Simulation summary

Task: estimate the HSE06-D3(BJ)//r2SCAN+rVV10 result for the reaction TiCl3* → TiCl2* + Cl* (further dissociation; following TiCl4 → TiCl3* + Cl*; the grafted Ti is bonded to two Ge of the surface) on bare Ge(100)-p(2×2), buckled-dimer reconstruction (1.28 nm² cell) (remark: not checked against measurements; a spin crossing wasn't calculated).
Answer: forward activation energy 1.13 eV

Task: estimate the r2SCAN+rVV10 result for the etch step (*Si)(*SiH)2SiI + I(g) → (*SiH)2SiI2 + *Si• (I• breaking the Si-Si back bond) on (110) surface of silicon with one H atop every top-layer Si atom (1.25 nm² cell) (remark: this method missed its lab check on barriers; semilocal DFT tends to lower or remove radicals' barriers).
Answer: intrinsic activation energy (relative to the adsorbed reactant) 0.75 eV and reverse activation barrier, Ea,rev 0.59 eV

Task: estimate the r2SCAN+rVV10 result for the reaction O-AlMe2* + H2O → O-AlMe(OH)* + CH4 (co-reactant's ligand exchange; following O-H* + AlMe3 → O-AlMe2* + CH4; the grafted Al is bonded to two O and one OH of the surface) on hydroxylated monoclinic HfO2(001) surface bearing 7.6 bridging OH per nm² (1.06 nm² cell) (remark: this method missed its lab check on barriers; the barrier may be largely the molecule's release from another site).
Answer: Ea (from the adsorbed state) 1.14 eV, transition-state energy relative to the separated reactants -0.01 eV and transition-state energy relative to the adsorbed products 1.87 eV

Q: What does RPBE//r2SCAN+rVV10 give for the reaction La-O-H* + Ti(OMe)4 → La-O-Ti(OMe)3* + MeOH (next cycle's ligand exchange; following O-H* + LaCp3 → O-La(C5H5)2* + CpH and then O-La(C5H5)2* + H2O → O-La(C5H5)(OH)* + CpH and then O-La(C5H5)(OH)* + H2O → O-La(OH)2* + CpH; the grafted La is bonded to two O and two OH of the surface) on α-cristobalite SiO2(101) with a single-silanol density of 4.9 nm⁻² (1.63 nm² cell) (remark: r2SCAN+rVV10 missed its lab check on barriers; the starting surface has a lower form)?
A: The Ea (from the adsorbed state) is 0.48 eV, the transition-state energy relative to the separated reactants is -0.07 eV, the transition-state energy relative to the adsorbed products is 0.29 eV and the overall Ea (max. rise from any state to a later state, incl. desorption) is 0.48 eV.

Task: estimate the HSE06-D3(BJ)//r2SCAN+rVV10 result for the reaction O-H* + Y(MeCp)3 → O-Y(MeCp)2* + MeCpH (first ligand exchange) on α-Al2O3(0001) hydroxylated to 15.3 bridging OH/nm² (1.37 nm² cell) (remark: r2SCAN+rVV10 missed its lab check on barriers).
Answer: Ea (from the adsorbed state) 1.53 eV, transition-state energy relative to the separated reactants 0.24 eV, transition-state energy relative to the adsorbed products 1.07 eV and overall Ea (max. rise from any state to a later state, incl. desorption) 1.53 eV

Q: What does rev-vdW-DF2//r2SCAN+rVV10 give for the reaction GeH4(g) → GeH3* + H* (dissociative adsorption) at the two atoms of one dimer (bare Si and bare Si) on otherwise H-covered 3C-SiC(001)-2×1 (1.52 nm² cell) (remark: r2SCAN+rVV10 missed its lab check on barriers)?
A: The activation barrier from the adsorbed state is 0.19 eV, the transition-state energy relative to the separated reactants is -0.26 eV, the barrier for the reverse reaction is 2.66 eV and the overall energy barrier (largest rise from any state to a later one) is 0.19 eV.

Q: What does RPBE//r2SCAN+rVV10 give for the etch step (*N)2(*NH)SiF + CF4(g) → (*N)2SiF2 + *NH(CF3) (CF4 breaking the Si-N back bond (to *NH)) on (0001) surface of β-Si3N4 terminated by F (6.0 nm⁻²) and NH (6.0 nm⁻²) (1.50 nm² cell) (remark: r2SCAN+rVV10 missed its lab check on barriers; a structure isn't fully relaxed)?
A: The energy barrier from the adsorbed reactants to the transition state is 4.80 eV, the transition-state energy relative to the separated reactants is 4.99 eV, the reverse barrier from an intermediate is 1.09 eV and the overall energy barrier (largest rise from any state to a later one) is 4.99 eV.

Task: estimate the rev-vdW-DF2//r2SCAN+rVV10 result for the reaction H* + H* → H2(g) (recombinative desorption) at two top atoms that face each other across a trough (In-H and Sb-H) on otherwise clean InSb(110) surface (1.80 nm² cell) (remark: r2SCAN+rVV10 missed its lab check on barriers).
Answer: forward activation energy 0.47 eV and barrier for the back reaction of the adsorbed products 1.23 eV